Simulation summary

Within RPBE//r²SCAN+rVV10, the reaction O-WCl4* + H2O + H2O → O-WCl3(OH)* + HCl + H2O (co-reactant's ligand exchange; following O-H* + WCl5 → O-WCl4* + HCl; the grafted W is bonded to one O and one OH of the surface) on α-cristobalite SiO2(101) with 4.9 single silanols per nm² (1.63 nm² cell) (remark: r2SCAN+rVV10 missed its lab check on barriers; a higher saddle may lie on the way; a lower path may exist; the saddle may be that of another motion) is found to have an activation energy with respect to the adsorbed reactant of 1.29 eV, an energy of the transition state above the separated reactants of -0.14 eV, a ΔE‡_rev (referenced to an intermediate) of 0.83 eV and a max(Ej − Ei) over all states i and later states j of the reaction path, including the desorbed state of 1.31 eV.